Computed values

At the LDA on rescaled PBEsol geometries level, NTi (223) (space group Fm-3m) (unreconstructed, vicinal to Ti-ended (111), second lowest-energy edge termination in PBEsol at midway chemical potentials, whose least coordinated atom is Ti with 3 neighbours, with 0.33 more N atoms per period than the crystal and its terraces would have) (remark: not checked against measurements) shows a work function of 4.39 eV. Experiment gives NTi (Fm-3m) a work function of 4.7 eV.